Simulation summary

With r2SCAN meta-GGA, we obtain for orthorhombic CuO2Sr (shear strain of +2.25% between the [001] and [100] directions) an electronic DOS in a window of about ±0.2 eV centered on the Fermi energy of 0.169 states/eV per atom, a strain energy of 0.824 meV atom⁻¹ and a shear stress σ_s of 0.813 GPa. Calculations on InPbTeF in P4/nmm with DFT (PBEsol) yield an electronic DOS in a window of about ±0.2 eV centered on the Fermi energy of 0.441 states/eV per atom.